{"compound": "InAl3As4", "space_group": "Cc", "method": "PBEsol", "average distance d_avg from In to the 4 nearest atoms [Å]": 2.605}
{"compound": "ordered InP0.6Sb0.4", "space_group": "Cm", "method": "r2SCAN", "average distance d_avg from In to the 4 nearest atoms [Å]": 2.672}
{"compound": "InGaAl6B4As12", "space_group": "P1", "method": "PBE", "average distance d_avg from In to the 4 nearest atoms [Å]": 2.582}
{"compound": "Ga2InAl3P2Sb4", "space_group": "C2", "method": "r2SCAN", "average distance d_avg from In to the 4 nearest atoms [Å]": 2.692, "average distance d_avg from Al to the 4 nearest atoms [Å]": 2.545}
{"compound": "In2GaAl2As5", "space_group": "Cm", "method": "PBEsol", "average distance d_avg from In to the 4 nearest atoms [Å]": 2.616}
{"compound": "Ga2InAlSb4", "space_group": "Pm", "method": "PBE", "average distance d_avg from In to the 4 nearest atoms [Å]": 2.843, "average distance d_avg from Al to the 4 nearest atoms [Å]": 2.711}
{"compound": "ordered Al0.5In0.5N", "space_group": "Cm", "method": "PBE", "average distance d_avg from In to the 4 nearest atoms [Å]": 2.181}
{"compound": "AlGaIn2P4", "space_group": "Pm", "method": "PBEsol", "average distance d_avg from In to the 4 nearest atoms [Å]": 2.509, "average distance d_avg from Ga to the 4 nearest atoms [Å]": 2.403}
{"compound": "InAl7P2As2Sb4", "space_group": "Cm", "method": "PBEsol", "average distance d_avg from In to the 4 nearest atoms [Å]": 2.656, "average distance d_avg from Al to the 4 nearest atoms [Å]": 2.551}
{"compound": "GaInAl2N4", "space_group": "Cm", "method": "PBE", "average distance d_avg from In to the 4 nearest atoms [Å]": 2.122, "average distance d_avg from Al to the 4 nearest atoms [Å]": 1.932}
{"compound": "ordered Ga0.5In0.5P", "space_group": "Pm", "method": "PBEsol", "average distance d_avg from In to the 4 nearest atoms [Å]": 2.518}
{"compound": "Al3In2P2As3", "space_group": "Cm", "method": "PBE", "average distance d_avg from In to the 4 nearest atoms [Å]": 2.611}
{"compound": "AlInGaSe2S", "space_group": "Cm", "method": "PBE+D3(BJ)", "average distance d_avg from In to the 4 nearest atoms [Å]": 2.659, "average distance d_avg from Al to the 4 nearest atoms [Å]": 2.435}
{"compound": "In3P2As", "space_group": "Cm", "method": "PBE", "average distance d_avg from In to the 4 nearest atoms [Å]": 2.608}
{"compound": "In3GaN4", "space_group": "Cm", "method": "PBE", "average distance d_avg from In to the 4 nearest atoms [Å]": 2.171}
{"compound": "ScInAl4N6", "space_group": "Cm", "method": "LDA", "average distance d_avg from In to the 4 nearest atoms [Å]": 2.111, "average distance d_avg from Sc to the 4 nearest atoms [Å]": 2.064}
{"compound": "AlIn3BP5", "space_group": "Cm", "method": "r2SCAN", "average distance d_avg from In to the 4 nearest atoms [Å]": 2.532, "average distance d_avg from Al to the 4 nearest atoms [Å]": 2.366}
{"compound": "InGa5Al2P6Sb2", "space_group": "Pm", "method": "PBEsol", "average distance d_avg from In to the 4 nearest atoms [Å]": 2.635, "average distance d_avg from Ga to the 4 nearest atoms [Å]": 2.451}
{"compound": "In3Ga2Sb5", "space_group": "C2", "method": "PBEsol", "average distance d_avg from In to the 4 nearest atoms [Å]": 2.818}
{"compound": "InAl5PAs5", "space_group": "Pm", "method": "r2SCAN", "average distance d_avg from In to the 4 nearest atoms [Å]": 2.577, "average distance d_avg from Al to the 4 nearest atoms [Å]": 2.454}
{"compound": "Al2InN3", "space_group": "Cm", "method": "PBEsol", "average distance d_avg from In to the 4 nearest atoms [Å]": 2.133}
{"compound": "Al2InScN4", "space_group": "Pm", "method": "PBEsol", "average distance d_avg from In to the 4 nearest atoms [Å]": 2.143, "average distance d_avg from Sc to the 4 nearest atoms [Å]": 2.085}
{"compound": "In3GaTe2Se2", "space_group": "C2", "method": "PBEsol", "average distance d_avg from In to the 4 nearest atoms [Å]": 3.122}
{"compound": "In4BP5", "space_group": "Cm", "method": "r2SCAN", "average distance d_avg from In to the 4 nearest atoms [Å]": 2.537}
{"compound": "In3Al5P3As2Sb3", "space_group": "Pm", "method": "r2SCAN", "average distance d_avg from In to the 4 nearest atoms [Å]": 2.660, "average distance d_avg from Al to the 4 nearest atoms [Å]": 2.526}
{"compound": "GaIn2AlN4", "space_group": "Cm", "method": "PBE", "average distance d_avg from In to the 4 nearest atoms [Å]": 2.155, "average distance d_avg from Al to the 4 nearest atoms [Å]": 1.951}
{"compound": "ordered Al0.375In0.625N", "space_group": "Cm", "method": "PBE", "average distance d_avg from In to the 4 nearest atoms [Å]": 2.175, "average distance d_avg from Al to the 4 nearest atoms [Å]": 1.932}
{"compound": "Al4GaInP6", "space_group": "C222", "method": "PBEsol", "average distance d_avg from In to the 4 nearest atoms [Å]": 2.514}